First-principles data

Crystal & Symmetry & Case & Method & D(E) averaged from about 0.4 eV below to about 0.4 eV above EF [states/eV per atom] \\
\hline
MgIn3 intermetallic & #69 & - & LDA & 0.396 \\
W3Ta8Mo intermetallic & #71 & under an applied pressure of 4 GPa & N12 & 0.934 \\
Ta2NbMo3 intermetallic & #123 & - & LDA & 0.722 \\
Al5AsGaN5 & #8 & - & PBEsol & 0.087 \\